Computed values

Task: estimate the r2SCAN meta-GGA result for Cu(Si) in 4H-SiC (lowest-energy structure taken separately for each charge) (remark: not checked against measurements).
Answer: relaxation volume for q = -2, E_F at the VBM 4.4 Å3, relaxation volume in charge state -2 with the Fermi level at the conduction band minimum 3.7 Å3, biaxial strain coefficient of the formation energy ((001) plane, tensile strain positive) in charge state -2, Fermi energy at the valence-band maximum -18 meV/%, strain sensitivity of the defect formation energy under [100] uniaxial tensile stress, signed minimum over orientations (q = -2, Fermi level at VBM) -47 meV/% and maximum strain derivative of the defect formation energy over orientations, uniaxial tension along [100], charge state -2, Fermi level at the VBM 13 meV/%

Q: What does r2SCAN meta-GGA give for Pd on Ti's site in rock-salt TiN (Fm-3m) (remark: not checked against measurements)?
A: The relaxation volume is 5.1 Å3, the (dE_f/dε_∥)_min over orientations, (001) biaxial strain, tension positive is -163 meV/%, the upper bound over defect orientations of the formation energy change per unit tensile biaxial strain in the (001) plane is -117 meV/%, the strain derivative of the defect formation energy for uniaxial stress along [100] (tensile strain positive), minimum over defect orientations is -86 meV/% and the strain derivative of the defect formation energy for uniaxial stress along [100] (tensile strain positive), maximum over defect orientations is -48 meV/%.

Q: What does DD-r2SCAN give for F(N)–As(N) in Ga1 N1 (lowest-energy structure taken separately for each charge) (remark: not checked against measurements)?
A: The relaxation volume for q = +2, E_F at the VBM is 22.8 Å3, the relaxation volume in charge state +2 with the Fermi level at the conduction band minimum is 34.9 Å3, the biaxial strain coefficient of the formation energy ((001) plane, tensile strain positive) in charge state +2, Fermi energy at the valence-band maximum is -538 meV/%, the strain sensitivity of the defect formation energy under [100] uniaxial tensile stress, signed minimum over orientations (q = +2, Fermi level at VBM) is -189 meV/% and the maximum strain derivative of the defect formation energy over orientations, uniaxial tension along [100], charge state +2, Fermi level at the VBM is -166 meV/%.

Q: What does r2SCAN meta-GGA give for As on Si's site next to interstitial C in diamond cubic Si (Fd-3m) (in its lowest form at each charge)?
A: The relaxation volume for q = +1, E_F at the VBM is 10.2 Å3, the relaxation volume in charge state +1 with the Fermi level at the conduction band minimum is 7.4 Å3, the lowest (most negative or least positive) strain derivative of the formation energy among defect orientations, (001) biaxial tension, charge state +1, Fermi level at the valence band maximum is -186 meV/%, the largest (most positive) strain derivative of the formation energy among defect orientations, (001) biaxial tension, charge state +1, Fermi level at the valence band maximum is 102 meV/%, the strain sensitivity of the defect formation energy under [110] uniaxial tensile stress, signed minimum over orientations (q = +1, Fermi level at VBM) is -96 meV/% and the maximum strain derivative of the defect formation energy over orientations, uniaxial tension along [110], charge state +1, Fermi level at the VBM is 98 meV/%.

Q: What does r2SCAN meta-GGA give for O(i) in β-Ga2O3 (lowest-energy structure taken separately for each charge) (remark: not checked against measurements)?
A: The V_rel (q = 0) is 8.8 Å3, the biaxial strain coefficient of the formation energy, (001) plane, tensile strain positive, charge state q = 0 is -141 meV/% and the ∂E_form/∂ε for [100] uniaxial loading with free lateral relaxation, tensile strain positive, charge 0 is 3 meV/%.

Task: estimate the r2SCAN meta-GGA result for Fe on Si's site in alpha-quartz SiO2 (P3221) (in its lowest form at each charge) (remark: not checked against measurements).
Answer: relaxation volume for q = +1, E_F at the VBM -2.7 Å3 and relaxation volume in charge state +1 with the Fermi level at the conduction band minimum 12.3 Å3

Task: estimate the HSE06 hybrid DFT result for Cr(In) in bixbyite In2O3 (lowest-energy structure taken separately for each charge) (remark: not checked against measurements).
Answer: relaxation volume for q = +1, E_F at the VBM -10.3 Å3 and relaxation volume in charge state +1 with the Fermi level at the conduction band minimum -4.3 Å3

Task: estimate the r2SCAN meta-GGA result for S at a vacancy trap on the Ru sublattice of Ru1 Si1 (Pm-3m, cubic) (S with 6 Si and 2 Ru neighbors) (remark: rough, from a coarse k-mesh).
Answer: relaxation volume 7.9 Å3

Q: What does r2SCAN meta-GGA give for Cl(i) in Al3 Ni5 (Cmmm, orthorhombic) (with b the longer of the a and b axes) (remark: a host atom left its site as it relaxed)?
A: The ΔV_rel, 192-site supercell is 24.8 Å3, the d_min(defect–Ni) is 2.12 Å and the Bader charge of the Cl defect atom is -0.95 e.

Task: estimate the HSE06 hybrid DFT result for Hf(i) in monoclinic HfO2 (P2_1/c, monoclinic) (lowest-energy structure taken separately for each charge) (remark: a doubtful state; not checked against measurements).
Answer: relaxation volume for q = +4, E_F at the VBM 21.2 Å3, relaxation volume in charge state +4 with the Fermi level at the conduction band minimum 21.4 Å3, biaxial strain coefficient of the formation energy ((001) plane, tensile strain positive) in charge state +4, Fermi energy at the valence-band maximum -207 meV/% and linear coefficient of E_f(ε) for uniaxial stress in the [100] direction, ε > 0 in tension, charge state +4, ε_F at the VBM -19 meV/%

Task: estimate the r2SCAN meta-GGA result for interstitial Al in Re2Al (I4/mmm) (Al-Re dumbbell on Re's site, oriented about ⟨01-1⟩).
Answer: ΔV_rel, 96-site supercell 20.4 Å3 and Bader charge of the Al interstitial 1.99 e

Q: What does DD-r2SCAN give for B on Si's site next to C on N's site in β-Si3N4 (P63/m) (in its lowest form at each charge) (remark: not checked against measurements)?
A: The V_rel (q = 0) is -5.5 Å3, the biaxial strain coefficient of the formation energy, (001) plane, tensile strain positive, charge state q = 0 is -60 meV/%, the lowest slope of formation energy vs. tensile strain among defect orientations, uniaxial stress along [100], charge 0 is -25 meV/% and the strain derivative of the defect formation energy for uniaxial stress along [100] (tensile strain positive), charge state 0, maximum over defect orientations is -12 meV/%.

Task: estimate the DD-r2SCAN result for Ga(C) in diamond (C) (lowest-energy structure taken separately for each charge).
Answer: relaxation volume for q = +1, E_F at the VBM 10.7 Å3, relaxation volume in charge state +1 with the Fermi level at the conduction band minimum 11.6 Å3, biaxial strain coefficient of the formation energy ((001) plane, tensile strain positive) in charge state +1, Fermi energy at the valence-band maximum -561 meV/%, strain sensitivity of the defect formation energy under [110] uniaxial tensile stress, signed minimum over orientations (q = +1, Fermi level at VBM) -311 meV/% and maximum strain derivative of the defect formation energy over orientations, uniaxial tension along [110], charge state +1, Fermi level at the VBM -244 meV/%

Task: estimate the r2SCAN meta-GGA result for Br interstitial migration in Al2 Cu1 (I4/mcm, tetragonal) (highest saddle point for 3D diffusion, Br coordinated by 4 Al and 4 Cu, host Al displaced from lattice sites) (remark: rough, from a coarse k-mesh).
Answer: relaxation volume 40.0 Å3

Q: What does r2SCAN meta-GGA give for N interstitial migration in Al3 Ti1 (I4/mmm, tetragonal) (highest-energy transition state of (001) in-plane migration, N with 3 Al and 1 Ti neighbors) (remark: rough, from a coarse k-mesh)?
A: The relaxation volume is 10.1 Å3.

Task: estimate the DD-r2SCAN result for As on O's site in monoclinic ZrO2 (P21/c) (in its lowest form at each charge) (remark: not checked against measurements).
Answer: relaxation volume for q = +1, E_F at the VBM 15.7 Å3, relaxation volume in charge state +1 with the Fermi level at the conduction band minimum 16.0 Å3, biaxial strain coefficient of the formation energy ((001) plane, tensile strain positive) in charge state +1, Fermi energy at the valence-band maximum -224 meV/% and linear coefficient of E_f(ε) for uniaxial stress in the [100] direction, ε > 0 in tension, charge state +1, ε_F at the VBM -152 meV/%

Task: estimate the HSE06 hybrid DFT result for V(Sc)–V(O) in cubic Sc2O3 (lowest-energy structure taken separately for each charge) (remark: not checked against measurements).
Answer: relaxation volume for q = -3, E_F at the VBM 9.5 Å3, relaxation volume in charge state -3 with the Fermi level at the conduction band minimum 5.5 Å3, lowest (most negative or least positive) strain derivative of the formation energy among defect orientations, (001) biaxial tension, charge state -3, Fermi level at the valence band maximum -128 meV/%, largest (most positive) strain derivative of the formation energy among defect orientations, (001) biaxial tension, charge state -3, Fermi level at the valence band maximum -112 meV/%, strain sensitivity of the defect formation energy under [110] uniaxial tensile stress, signed minimum over orientations (q = -3, Fermi level at VBM) -82 meV/% and maximum strain derivative of the defect formation energy over orientations, uniaxial tension along [110], charge state -3, Fermi level at the VBM -12 meV/%

Q: What does r2SCAN meta-GGA give for V(Zn)–Li(Zn) in O1 Zn1 (lowest-energy structure taken separately for each charge) (remark: the pair may not be bound; not checked against measurements)?
A: The relaxation volume for q = -3, E_F at the VBM is -1.6 Å3, the relaxation volume in charge state -3 with the Fermi level at the conduction band minimum is -6.5 Å3, the biaxial strain coefficient of the formation energy ((001) plane, tensile strain positive) in charge state -3, Fermi energy at the valence-band maximum is 1 meV/% and the linear coefficient of E_f(ε) for uniaxial stress in the [100] direction, ε > 0 in tension, charge state -3, ε_F at the VBM is 0 meV/%.

Task: estimate the DD-r2SCAN result for S(O) in Mg1 O1 (lowest-energy structure taken separately for each charge) (remark: not checked against measurements).
Answer: relaxation volume for q = +1, E_F at the VBM 15.9 Å3 and relaxation volume in charge state +1 with the Fermi level at the conduction band minimum 26.3 Å3

Q: What does DD-r2SCAN give for O(i)–C(Al) in alpha-Al2O3 (R-3c, rhombohedral) (lowest-energy structure taken separately for each charge) (remark: not checked against measurements)?
A: The relaxation volume for q = -3, E_F at the VBM is 22.4 Å3, the relaxation volume in charge state -3 with the Fermi level at the conduction band minimum is -1.8 Å3, the biaxial strain coefficient of the formation energy ((001) plane, tensile strain positive) in charge state -3, Fermi energy at the valence-band maximum is -792 meV/%, the strain sensitivity of the defect formation energy under [100] uniaxial tensile stress, signed minimum over orientations (q = -3, Fermi level at VBM) is -333 meV/% and the maximum strain derivative of the defect formation energy over orientations, uniaxial tension along [100], charge state -3, Fermi level at the VBM is -199 meV/%.

Q: What does r2SCAN meta-GGA give for interstitial N in Al2La (Fd-3m)?
A: The ΔV_rel, 192-site supercell is 11.2 Å3, the d_min(defect–Al) is 1.86 Å and the Bader charge of the N defect atom is -2.19 e.

Q: What does DD-r2SCAN give for As(Sn) in cassiterite (SnO2) (lowest-energy structure taken separately for each charge) (remark: not checked against measurements)?
A: The relaxation volume for q = +1, E_F at the VBM is -10.6 Å3, the relaxation volume in charge state +1 with the Fermi level at the conduction band minimum is -2.0 Å3, the biaxial strain coefficient of the formation energy ((001) plane, tensile strain positive) in charge state +1, Fermi energy at the valence-band maximum is 152 meV/% and the linear coefficient of E_f(ε) for uniaxial stress in the [100] direction, ε > 0 in tension, charge state +1, ε_F at the VBM is 30 meV/%.

Task: estimate the DD-r2SCAN result for V(O) in rhombohedral LaAlO3 (lowest-energy structure taken separately for each charge) (remark: rough, as the host's stress is far from linear; not checked against measurements).
Answer: relaxation volume for q = +1, E_F at the VBM -0.7 Å3 and relaxation volume in charge state +1 with the Fermi level at the conduction band minimum -2.1 Å3

Q: What does r2SCAN meta-GGA give for Hf(Rh) in Rh (Fm-3m, cubic)?
A: The ΔV_rel, 216-site supercell is 5.9 Å3, the d_min(defect–Rh) is 2.72 Å and the Bader charge of the Hf defect atom is 1.77 e.